Calculated properties

Within HSE06, Ca₂LaYAl₄Si₄ in No. 12 is found to have a density of states within about 0.4 eV of the Fermi level of 0.329 states/eV per atom, a shear modulus (Hill average) of 51.28 GPa, a Young's modulus (Hill average) of 123.3 GPa, a highest zone-centre vibration of the computed cell of 467.9 cm⁻¹, an energy of mixing from CaLaAl2Si2 and CaYAl2Si2 in the P-3m1 structure of 4.915 meV/atom and a Poisson's ratio (Hill average) of 0.202.